Computed values

Formula & Symmetry & Method & Energy difference ΔE with respect to the Cm phase [meV/atom] \\
\hline
6H-SiC & P6_3mc, No. 186 & non-SCC DFTB (tight binding) & -510.1 \\